DFT results

Al2CuNiPt2Ti2 (P-4m2, #115) / r2SCAN / min. optical phonon freq. at Γ (imag. as negative) 22.23 cm-1
Ir2NbTaLa (I-4m2, #119) / HSE06 / min. optical phonon freq. at Γ (imag. as negative) 100.1 cm-1
Al3Co4Mo (P4/mmm, #123) / SevenNet-0 (machine-learned potential) / min. optical phonon freq. at Γ (imag. as negative) 64.35 cm-1
Al3Ga2O8 (C2/m, #12), (010) plane strained biaxially by +1% / SevenNet-0 (machine-learned potential) / min. optical phonon freq. at Γ (imag. as negative) 143.0 cm-1
RbCdTlCl6 (P312) / r2SCAN / min. optical phonon freq. at Γ (imag. as negative) 46.27 cm-1
Ag5Ni (Cmmm, #65), (001) plane strained biaxially by +1.5% / r2SCAN / min. optical phonon freq. at Γ (imag. as negative) 83.28 cm-1
AgPdY2 (P4/mmm, #123) / HSE03 / min. optical phonon freq. at Γ (imag. as negative) 80.29 cm-1
LuSc2In2N5 (Imm2) / PET-OMat-S (machine-learned potential) / min. optical phonon freq. at Γ (imag. as negative) 90.94 cm-1 / lattice thermal conductivity (κxx + κyy + κzz)/3 at 300 K 7.240 W/(m·K) / lattice thermal conductivity (κxx + κyy + κzz)/3 at 300 K with one isotope per element 7.243 W/(m·K)
Al2In2PAs3 (R3m, #160) / GFN1-xTB (tight binding) / min. optical phonon freq. at Γ (imag. as negative) 11.58 cm-1
NiCu4 (I4/m), +2.4% biaxial strain in the (001) plane / r2SCAN / min. optical phonon freq. at Γ (imag. as negative) 162.4 cm-1
Ca2RbO6At (R-3, #148), lattice fixed to that of RbSr2O6At / PBEsol / min. optical phonon freq. at Γ (imag. as negative) 53.00 cm-1
Cs3PO2S2 (Imm2, #44) / PBEsol / min. optical phonon freq. at Γ (imag. as negative) -49.32 cm-1 / average ε∞ 3.207 / directionally averaged long-wavelength refractive index 1.791